Computed values

Q: What does PBEsol on r²SCAN geometries give for the recoil ejection of HfF(OH) from the surface of amorphous HfO2 with 6.7 OH per nm², then modified (added HF: 1.7 per nm²) (kick along the outward normal to the group HfF(OH) as a whole, which has 4 Hf-O bonds to the surface and whose Hf lies 2.06 Å below the highest atom, 1.19 nm² cell at 0 K) (remark: not checked against measurements; a learned potential made the glass)?
A: The frozen-atom removal energy (to take neutral HfF(OH) far away with every atom frozen) is 15.64 eV.